DFT results

In6Ga4Te25 (#83) / r²SCAN+rVV10 / shear modulus 18 GPa / Young's modulus 43 GPa
La2NiSe2S2 (#139) / PBEsol / shear modulus 38 GPa / Young's modulus 100 GPa
Fe2Co2NiAl (#164) / r²SCAN / shear modulus 99 GPa / Young's modulus 252 GPa
Zr2CN (Fd-3m) / r²SCAN / shear modulus 180 GPa / Young's modulus 435 GPa
MoO3 (R3) / r²SCAN+rVV10 / shear modulus 22 GPa / Young's modulus 61 GPa
Ti3InN (Pm-3m) / r²SCAN / shear modulus 68 GPa / Young's modulus 179 GPa
PtTiO4 (#65) / r²SCAN / shear modulus 91 GPa / Young's modulus 244 GPa
NiPd3O8 (#12) / r²SCAN / shear modulus 100 GPa / Young's modulus 260 GPa
Pb3Se2S (#194) / r²SCAN+rVV10 / shear modulus 27 GPa / Young's modulus 71 GPa
K3Ba2Bi5O15 (#166) / r²SCAN+rVV10 / shear modulus 80 GPa / Young's modulus 198 GPa
K14TlY10Sc5S30 (#5) / r²SCAN / shear modulus 32 GPa / Young's modulus 78 GPa
nickel tantalate (NiTa2O6) (#60) / r²SCAN+U / shear modulus 86 GPa / Young's modulus 225 GPa
Ca7Si16O39 (#148) / r²SCAN / shear modulus 27 GPa / Young's modulus 66 GPa
TaWB2 (Imma) / r²SCAN / shear modulus 217 GPa / Young's modulus 534 GPa
AlMoF6 (#155) / r²SCAN+U+rVV10 / shear modulus 40 GPa / Young's modulus 94 GPa
Mg4Ti2O5N (#164) / r²SCAN / shear modulus 139 GPa / Young's modulus 336 GPa
potassium cuprate(III) (KCuO2) (#47) / r²SCAN+U / shear modulus 31.4 GPa / Young's modulus 80.7 GPa
TaCr2 (#227) / LDA / shear modulus 80 GPa / Young's modulus 220 GPa
Ta9IrSb2 (#131) / r²SCAN+rVV10 / shear modulus 98 GPa / Young's modulus 255 GPa
Re2BeB2 (P4/mbm) / r²SCAN / shear modulus 188 GPa / Young's modulus 476 GPa
HfNi2Zn (Fm-3m) / r²SCAN / shear modulus 52 GPa / Young's modulus 141 GPa
Tl3MoF6 (R-3) / r²SCAN+U / shear modulus 8 GPa / Young's modulus 21 GPa
InGaS2 (Pmn21) / r²SCAN+rVV10 / shear modulus 26 GPa / Young's modulus 63 GPa
MgV2O4 (I41/amd) / r²SCAN / shear modulus 67 GPa / Young's modulus 178 GPa
uvarovite (Ca3Cr2Si3O12) / r²SCAN+U / shear modulus 96 GPa / Young's modulus 239 GPa [observed: shear modulus = 92 GPa (uvarovite garnet)]
Zn2GeP2Te (#119) / r²SCAN+rVV10 / shear modulus 39 GPa / Young's modulus 100 GPa
SrCuZn2 (#166) / PBEsol / shear modulus 22 GPa / Young's modulus 58 GPa
MnNi4Al2Si (#166) / r²SCAN / shear modulus 69 GPa / Young's modulus 184 GPa
tin niobate (SnNb2O6) (#15) / r²SCAN / shear modulus 59 GPa / Young's modulus 150 GPa
Li2CuVS4 (Pma2) / r²SCAN / shear modulus 10 GPa / Young's modulus 24 GPa
Pb3Lu2O6 (#167) / r²SCAN / shear modulus 23 GPa / Young's modulus 62 GPa
cobalt rhodite (CoRh2O4) (#11) / r²SCAN+U / shear modulus 61 GPa / Young's modulus 165 GPa